r²SCAN run on interstitially incorporated H close to where the SiO₂ film meets the 4H-SiC(11̄00) substrate, 2.0 Å into the 4H-SiC from interface 1, bonded to 1 C + 1 Si at charge +1, bonded to 1 C at charge -1 (remark: one site in one model; shallow levels aren't counted) finished: favored charge state with the Fermi energy at the 4H-SiC VBM = 1 e, stable charge state for E_F at the 4H-SiC conduction band minimum = -1 e